Simulation summary

* InGaZnO4 (amorphous), O atom (neighbours Zn at 1.86 Å (which has 3 O), Ga at 1.87 Å (4 O), Ga at 1.91 Å (4 O); 2.46 Å from the defect) at an O vacancy (charge 0; the missing O was bonded to 2 Ga and 2 Zn; nearest metals Ga at 1.4 Å, Zn at 1.6 Å, Zn at 2.3 Å, Ga at 2.4 Å and Zn at 3.5 Å): r²SCAN with a full core hole (remark: such values missed their lab check; a learned potential made the glass) oxygen K-edge absorption threshold shift ΔE relative to the same atom in the absence of the defect 0.03 eV, O K-edge XANES centroid shift (same atom, with defect minus without) 0.02 eV